{"formula": "tetragonal MgMn2B2", "sg": "I4/mmm", "xc": "PBEsol+SOC", "density of states within about 0.2 eV of the Fermi level [states/eV per atom]": 0.648, "largest spin moment on one atom [μB]": 0.501, "largest orbital moment on one atom, in size [μB]": 0.009}
{"formula": "tetragonal IrCu5", "sg": "P4/mmm", "xc": "BEEF-vdW", "density of states within about 0.2 eV of the Fermi level [states/eV per atom]": 0.665}
{"formula": "Hf6ZnBi2", "sg": "P-62m", "xc": "DFT-r2SCAN", "density of states within about 0.2 eV of the Fermi level [states/eV per atom]": 0.413, "shear modulus (Hill average) [GPa]": 60.80, "Young's modulus (Hill average) [GPa]": 155.1, "elastic constant C11 [GPa]": 202.8, "elastic constant C12 [GPa]": 86.45, "elastic constant C13 [GPa]": 77.83}
{"formula": "orthorhombic SnGeCSi5", "sg": "P222", "case": "-3% [001] uniaxial strain", "xc": "DFT-HSE06", "density of states within about 0.2 eV of the Fermi level [states/eV per atom]": 0.046}
{"formula": "tetragonal Ti5Te4", "sg": "I4/m", "case": "under an applied pressure of 0.5 GPa", "xc": "DFT-PBEsol", "density of states within about 0.2 eV of the Fermi level [states/eV per atom]": 0.730}
{"formula": "orthorhombic Sr3PtAl2InSi2", "sg": "Amm2", "xc": "DFT (LDA)", "density of states within about 0.2 eV of the Fermi level [states/eV per atom]": 0.420}
{"formula": "PtNi2Si", "sg": "I-4m2", "xc": "DFT-PBEsol", "density of states within about 0.2 eV of the Fermi level [states/eV per atom]": 0.654, "mean Fermi velocity [10⁵ m/s]": 3.671}
{"formula": "trigonal CsNaCd2Sb2", "sg": "P-3m1", "xc": "OFR2", "density of states within about 0.2 eV of the Fermi level [states/eV per atom]": 0.072}
{"formula": "orthorhombic In5N2Sb3", "sg": "Imm2", "case": "with the lattice vectors of In5N2As3", "xc": "DFT-PBEsol", "density of states within about 0.2 eV of the Fermi level [states/eV per atom]": 0.158}
{"formula": "Pd5Ni4", "sg": "Immm", "case": "-2% uniaxial strain along [100]", "xc": "DFT-r2SCAN", "density of states within about 0.2 eV of the Fermi level [states/eV per atom]": 0.937, "spin polarisation near the Fermi level [%]": -69.69, "largest spin moment on one atom [μB]": 0.997, "energy relative to the unstrained cell [meV/atom]": 2.904, "uniaxial stress, positive in tension [GPa]": -3.529}
{"formula": "tetragonal Nb3Ir2", "sg": "P4/mmm", "case": "with the lattice vectors of V3Ir2", "xc": "DFT (LDA)", "remark": "doubtful", "density of states within about 0.2 eV of the Fermi level [states/eV per atom]": 0.773}
{"formula": "LaCoGaSi", "sg": "Cmcm", "case": "on the lattice of LaPtGaSi", "xc": "DFT-PBEsol", "density of states within about 0.2 eV of the Fermi level [states/eV per atom]": 0.927}